DFT results

* iron zirconium germanide (Fe2ZrGe) (Fm-3m, cubic): r2SCAN Im ε_inter at ħω = 0.5 eV 44, Im ε_inter at ħω = 0.75 eV 31, Im ε_inter at ħω = 1 eV 34, Im ε_inter at ħω = 1.25 eV 26, Im ε_inter at ħω = 1.5 eV 20, Im ε_inter at ħω = 2 eV 16
* Si (P21/m): r2SCAN modulus of rigidity (G) 62.8 GPa, Young's modulus 153 GPa, Poisson ratio 0.22, crystal density 2.25 g/cm³, incompressibility K 92.0 GPa, A^U 0.22; vs experiment: Si (Fd-3m): shear modulus = 66.2 GPa, Poisson's ratio = 0.22 (298 K), bulk modulus = 98.8 GPa (isothermal); Si (diamond type, Fd-3m): density = 2.33 g/cm³; Si (phase not stated): Young's modulus = 164 GPa (polycrystal, indentation modulus, as-grown fluidized-bed granules, nanoindentation)